{"formula": "Fr3Ag3Sb2", "sg": "R-3m", "xc": "DFT (r2SCAN)", "hole mass (harmonic mean over directions) [m_e]": 0.709, "shear modulus (Hill average) [GPa]": 5.95, "Young's modulus (Hill average) [GPa]": 16.01, "elastic constant C11 [GPa]": 25.79, "elastic constant C12 [GPa]": 10.95, "elastic constant C13 [GPa]": 12.26}
{"formula": "Sc8FeRu3Pd4", "sg": "I4/mmm", "xc": "DFT (r2SCAN)", "energy of mixing from Sc2RuPd and Sc2FePd in the P4/mmm structure [meV/atom]": 2.367}
{"formula": "AgZn7Ga4", "sg": "P-3m1", "case": "neutral Zn vacancy (site 2 of 4), 48-atom cell", "xc": "HSE03", "density of states within about 0.4 eV of the Fermi level [states/eV per atom]": 0.300}
{"formula": "LaYGeSe", "sg": "R3m", "xc": "r2SCAN+SOC", "density of states within about 0.2 eV of the Fermi level [states/eV per atom]": 0.177, "mean Fermi velocity [10⁵ m/s]": 3.738}
{"formula": "RbCuF3", "sg": "I4/mcm", "case": "(1 0 0) facet, 11.8 Å film", "xc": "vdW-DF3-opt2", "density of states within about 0.2 eV of the Fermi level [states/eV per atom]": 0.243}
{"formula": "VB", "sg": "P2_1/m", "lab value": "VB (Cmcm): density 5.6 g/cm³ (specific gravity)", "xc": "DFT (r2SCAN)", "lattice constant a [Å]": 3.033, "lattice constant b [Å]": 2.960, "lattice constant c [Å]": 4.283, "density [g/cm³]": 5.703, "mean distance to the nearest neighbour [Å]": 2.007, "mean distance from V to its 7 nearest neighbours [Å]": 2.251}
{"formula": "Ti4Pt3", "sg": "R-3", "case": "Mo_Ti (site 2 of 3), 1 in 16", "xc": "hybrid DFT (HSE06)", "substitution energy [eV]": 0.00}
{"formula": "Ba2Ag2CoO2Se2", "sg": "I4/mmm", "xc": "PBEsol+DMFT", "largest lasting moment of a d shell in the paramagnet [μB]": 2.887, "largest instantaneous moment of a d shell [μB]": 2.916}
{"formula": "Ir2Co2PbGeO12", "sg": "P31m", "xc": "DFT (LDA)", "density of states within about 0.4 eV of the Fermi level [states/eV per atom]": 0.692, "largest spin moment on one atom [μB]": 0.001}
{"formula": "Mg6LaCu2", "sg": "P4/mmm", "xc": "DFT (LDA)", "remark": "doubtful: the k-mesh, or the interpolation on it, may be too coarse", "density of states within about 0.4 eV of the Fermi level [states/eV per atom]": 0.573}
{"formula": "Sc4AgAl3", "sg": "Pmmm", "case": "neutral Sc-on-Al antisite (site 1 of 2), 32-atom cell, from the pure elements", "xc": "hybrid DFT (HSE06)", "remark": "doubtful: it includes the strain energy of another functional's geometry", "defect formation energy [eV]": 1.12}
{"formula": "Ba2Mg2AsPO", "sg": "Cmcm", "xc": "DFT (r2SCAN)", "energy of formation [eV per atom]": -1.62}
{"formula": "TaAu4", "sg": "C2/m", "case": "V_Au^{0} (site 2 of 2), 30-atom cell, Au-rich", "xc": "hybrid DFT (HSE06)", "remark": "doubtful: it includes the strain energy of another functional's geometry", "defect formation energy [eV]": 0.81}
{"formula": "A15 Ti3Au", "case": "Pd_Au, 1 in 16", "xc": "hybrid DFT (HSE06)", "density of states within about 0.4 eV of the Fermi level [states/eV per atom]": 0.654}
{"formula": "In2Te", "sg": "P-3m1", "case": "(0001) surface, 5.5 Å film", "xc": "DFT (PBEsol)", "calculated smallest direct gap [eV]": 1.105}
{"formula": "Sr2ScSbO6", "sg": "P2_1/c", "case": "(0 1 0) facet, 8.5 Å film", "xc": "hybrid DFT (HSE06)", "calculated smallest direct gap [eV]": 3.869}
{"formula": "Y3AuZn2", "sg": "P-3m1", "case": "Cd_Au, 1 in 6", "xc": "r2SCAN+rVV10", "substitution energy [eV]": 1.10}
{"formula": "HfPd2Sn", "case": "(110)-oriented film, about 9 Å thick, with Zr for the outermost Hf", "xc": "DFT (PBEsol)", "mean distance to the nearest neighbour [Å]": 2.755, "height between the outermost atoms [Å]": 7.241, "distance from a replaced site to the nearest atom of the rest of the film [Å]": 2.764}
{"formula": "BaAgSi", "sg": "P2_13", "case": "(0 0 1) facet, 6.8 Å film", "xc": "DFT (r2SCAN)", "surface energy [J/m²]": 0.78}
{"formula": "hexagonal InGaO3", "sg": "P63/mmc", "case": "Cr substituting for Ga, 1 in 6", "xc": "r2SCAN+rVV10", "net spin moment of the cell [μB]": 3, "largest spin moment on one atom [μB]": 2.514}
{"formula": "Hf3TaN4", "sg": "Pmm2", "case": "Ti substituting for Hf (site 2 of 3), 1 in 12", "xc": "r2SCAN+SOC", "density of states within about 0.4 eV of the Fermi level [states/eV per atom]": 0.321}
{"formula": "Na2ScSbTe4", "sg": "P2/m", "case": "Sn_Sb, 1 in 4", "xc": "hybrid DFT (HSE06)", "substitution energy [eV]": 0.04}
{"formula": "NiCr2Te4", "sg": "I41/amd", "case": "Mn substituting for Cr, 1 in 8", "xc": "DFT (PBEsol)", "density of states within about 0.4 eV of the Fermi level [states/eV per atom]": 0.554, "spin polarisation near the Fermi level [%]": 17.32, "net spin moment of the cell [μB]": 20.68, "largest spin moment on one atom [μB]": 3.147}
{"formula": "Sr2Ir3PtGa4", "sg": "P-4m2", "case": "neutral Pt-on-Ir antisite (4-fold site), 30-atom cell", "xc": "hybrid DFT (HSE06)", "density of states within about 0.4 eV of the Fermi level [states/eV per atom]": 0.308}
{"formula": "Fr4K2I3Cl3", "sg": "P-3m1", "xc": "SG4", "energy of formation [eV per atom]": -1.67}
{"formula": "Pd3Sn2S2", "sg": "I2_13", "case": "Bi_Sn, 1 in 8", "xc": "DFT (r2SCAN)", "density of states within about 0.4 eV of the Fermi level [states/eV per atom]": 0.309}
{"formula": "BNbO4", "sg": "F-43m", "xc": "DFT (LDA)", "calculated smallest direct gap [eV]": 4.724}
{"formula": "Hf3Zr2V3N8", "sg": "R3m", "xc": "mBEEF", "density of states within about 0.4 eV of the Fermi level [states/eV per atom]": 0.522}
{"formula": "Cr8Ru", "sg": "I4/mmm", "case": "(1 1 0) facet, 18.1 Å film", "xc": "DFT (PBEsol)", "density of states within about 0.2 eV of the Fermi level [states/eV per atom]": 1.107}
{"formula": "Y3NiIn3Sn2", "sg": "P-62m", "case": "(10-10) surface, 13.0 Å film", "xc": "DFT (PBEsol)", "calculated band gap [eV]": 0.00}
{"formula": "YCdAl", "sg": "Cmcm", "xc": "BEEF-vdW", "density of states within about 0.4 eV of the Fermi level [states/eV per atom]": 0.614}
{"formula": "Cu2ZnSnSe2Te2", "sg": "Fmm2", "xc": "MACE-MPA-0 (machine-learned potential)", "volume [Å³ per atom]": 26.8}